Calculated properties

[LDA] Al2MgSe4 [R-3m]: electron effective mass m* = 0.16 m_0
[r2SCAN+D3(BJ)] Ge2H8N2 [P21/c], at 2 GPa: electron effective mass m* = 0.61 m_0
[N12] Cd3MgS2Se2 [R-3m]: electron effective mass m* = 0.23 m_0
[HSE06] CdZnGeSe4 [I-4], -1.5% biaxial strain in the (001) plane: electron effective mass m* = 0.17 m_0
[r2SCAN+D3(BJ)] PtSSe3Sn [Cm]: electron effective mass m* = 0.46 m_0
[PBEsol] K2Li2HfS4 [C2/m] (remark: doubtful): electron effective mass m* = 0.48 m_0
[vdW-DF-C09] RbLiH2Br2Cl2 [P1]: electron effective mass m* = 0.40 m_0
[TM] MnNa3O4 [I-42m]: electron effective mass m* = 1.99 m_0
[PBEsol] orthorhombic O3W [Pbcn]: electron effective mass m* = 0.36 m_0; vs experiment: O3W (P21/c): electron mass = 0.9 m_e (298 K, approximate value)
[r2SCAN] AsNO [Cc]: electron effective mass m* = 0.51 m_0
[BEEF-vdW] O6SrTa2 [C2/m], +1.5% (100) biaxial strain, out-of-plane dimension fixed: electron effective mass m* = 1.25 m_0
[r2SCAN] WMoS3Se, sheet, -1% uniaxial strain in its plane, at right angles to a shortest lattice vector: electron effective mass m* = 0.41 m_0
[SCAN+rVV10] SiN2 [Pa-3], +2.4% biaxial strain in the (001) plane: electron effective mass m* = 0.60 m_0
[PBEsol] Cs2GeSnSrTe4 [Cm]: electron effective mass m* = 0.31 m_0
[PBEsol] H2KO3PSe [Cm], shear strain of +3.6% between the [100] and [010] directions: electron effective mass m* = 0.43 m_0
[r2SCAN] Lu2Mg2O5 [P6_3/mmc]: electron effective mass m* = 0.41 m_0